Calculated properties

- niobium indium carbide MAX phase: phonons alone in r2SCAN, at 300 K r2SCAN electron mean free path at room temperature, including any spin-orbit correction 6.5 nm, phonon-limited electrical resistivity at room temperature 24.01 uOhm cm